Simulation summary

Q: What does harmonic transition-state theory on rev-vdW-DF2 give for the reaction Al(Me-amd)I* → AlI* + Me-amd* on Al-terminated NiAl(100) (Me-amd: N,N'-dimethylacetamidinate) (remark: this method missed its lab check on barriers; a lower minimum than the products' lies just after the saddle)?
A: The log10 of the backward rate constant in s⁻¹ (300 °C, per site at unit coverages) is 6.3.

Task: estimate the harmonic transition-state theory on RPBE//rev-vdW-DF2 result for the reaction Si2H6* → 2 SiH3* on Ni/Si-terminated NiSi(111) precovered with 8.6 CO per nm² (1.16 nm² surface supercell) (remark: the surface itself rearranges; the layer rearranges into a higher form than its reference, and a lower one may exist; the saddle has no imaginary mode on a rigid slab; DFT didn't follow the whole path).
Answer: log10 of the backward rate constant in s⁻¹ (300 °C, per site at unit coverages) -15.0

Task: estimate the harmonic transition-state theory on RPBE//rev-vdW-DF2 result for the reaction Mo((CH3)3CN)2(N(CH3)2)2* → Mo(CH3C(CH2)(CH3)N)((CH3)3CN)(N(CH3)2)2* + H* on Si-terminated Mo5Si3(110) (remark: the barrier may be too low, as DFT didn't follow the whole path).
Answer: log10 of the backward rate constant in s⁻¹ (300 °C, per site at unit coverages) 12.7 and log10 of the reaction probability per collision from the gas (300 °C) -25.1

Q: What does harmonic transition-state theory on RPBE//rev-vdW-DF2 give for the decomposition of CH3Br* to CH3* and Br* on the Sc/Si-terminated (010) surface of ScSi indexed with c < a < b?
A: The log10 of the backward rate constant in s⁻¹ (300 °C, per site at unit coverages) is -9.8 and the log10 of the reaction probability per collision from the gas (300 °C) is -0.7.

Task: estimate the harmonic transition-state theory on RPBE//rev-vdW-DF2 result for SiH2I2* → SiHI2* + H* on Mo3Si(110), Si-terminated, 3.7 PF3 nm⁻² precoverage (1.35 nm² surface supercell) (remark: the layer rearranges into a higher form than its reference, and a lower one may exist; an adsorbed state may be short-lived; the saddle is mainly another motion than the bond's breaking).
Answer: log10 of the backward rate constant in s⁻¹ (300 °C, per site at unit coverages) 8.3

Task: estimate the harmonic transition-state theory on r2SCAN+rVV10//rev-vdW-DF2 result for the HCO* → CO* + H* step on the (101) face of Al/Cu-terminated θ-CuAl2 (remark: the same calculation in rev-vdW-DF2 missed its lab check on barriers).
Answer: log10 of the backward rate constant in s⁻¹ (300 °C, per site at unit coverages) 5.8

Task: estimate the harmonic transition-state theory on rev-vdW-DF2 result for the decomposition of adsorbed SiH3Cl to adsorbed SiH2Cl and adsorbed H on silicon-terminated C54 TiSi2(111) with 5.9 preadsorbed iodine atoms per square nanometer (1.36 nm² surface supercell) (remark: this method missed its lab check on clean surfaces' barriers; the surface itself rearranges; the layer has a lower arrangement that the search missed; the saddle has no imaginary mode on a rigid slab; the layer rearranges into a higher form than its reference, and a lower one may exist).
Answer: log10 of the backward rate constant in s⁻¹ (300 °C, per site at unit coverages) 7.5

Task: estimate the harmonic transition-state theory on RPBE//rev-vdW-DF2 result for the reaction Rh(cyclo[CCH2CH2CHCHCH2CH2CH])(Cp)* → Rh(Cp)* + cyclo[CCH2CH2CHCHCH2CH2CH]* on Rh(100) (remark: the barrier may be too low, as DFT didn't follow the whole path; the barrier may be far too high, as the path may not begin at the reactant's lowest pose).
Answer: log10 of the backward rate constant in s⁻¹ (300 °C, per site at unit coverages) 0.3